DFT results

At the DFT-HSE06 level, ordered Hf0.5Ti2.5Rh4In [P2/m] (remark: doubtful: it includes the strain energy of another functional's geometry) shows an energy of mixing from Hf3Rh4In and Ti3Rh4In in the R-3m structure of 17.91 meV/atom.